| Crystal | Symmetry | Functional | Remark | Magnetization M [μB/atom] |
|---|---|---|---|---|
| Ca3Be2Ge4 | No. 12 | r²SCAN | - | 0.00 |
| PtSnO4 | P2/m | r²SCAN | - | 0.00 |
| In3CrO6 | R-3 | r2SCAN+U | the magnetic order is undecided | 0.00 |
| copper(I) sulfide (Cu2S) | No. 96 | HSEsol | - | 0.00 |
| CaCu3Zn2 | No. 65 | r²SCAN | - | 0.00 |
| Cd4GeSe6 | No. 9 | r2SCAN+rVV10 | - | 0.00 |
| clinoenstatite (MgSiO3) | P21/c | r²SCAN | - | 0.00 |
| CuSb | P63/mmc | r²SCAN | - | 0.00 |
| HfVB4 | No. 191 | r²SCAN | - | 0.00 |
| chrysoberyl (beryllium aluminate) | - | r2SCAN+rVV10 | - | 0.00 |
| SrY2O2 | No. 139 | GGA-PBEsol | - | 0.00 |
| Pd3Tl2Sb | No. 63 | r²SCAN | - | 0.00 |
| scandium(III) telluride (Sc2Te3) | No. 167 | r²SCAN | - | 0.00 |
| Ge3As2P | No. 12 | r²SCAN | - | 0.00 |
| Ba2CuScO4 | No. 123 | r2SCAN+U | - | 0.00 |
| CuAlP2Se6 | No. 146 | vdW-DF-cx | - | 0.00 |
| HfTi4N4 | I4/m | r²SCAN | - | 0.00 |
| BaAu2GeSe4 | C2221 | r2SCAN+rVV10 | - | 0.00 |
| Cs2U3O8(TeO3)2 | No. 2 | r²SCAN | - | 0.00 |
| KLaTa2O7 | No. 38 | r²SCAN | - | 0.00 |
| BaRh2Ga2 | I4/mmm | r²SCAN | - | 0.00 |
| Hf2AsO2 | No. 139 | r²SCAN | - | 0.00 |
| Zr3GeO8 | I-42m | PBE0 | - | 0.00 |
| paraelectric lead bismuth niobate | - | r2SCAN+rVV10 | - | 0.00 |
| NiAu2GeO4 | P2/m | r2SCAN+U | - | 0.00 |
| NaInSi2O6 | C2/c | r²SCAN | - | 0.00 |
| TiW7 | P4/mmm | r²SCAN | - | 0.00 |
| LiCuAl2S4 | No. 82 | r²SCAN | - | 0.00 |
| Cu2ZnGeSeS3 | No. 8 | HSE | - | 0.00 |
| Ga8O5(BO4)(BO3)3 | No. 8 | HSE | - | 0.00 |
| LiRa3Ti5Ta3O21 | Cmc21 | r²SCAN | - | 0.00 |
| LuOs2Al10 | No. 63 | r²SCAN | - | 0.00 |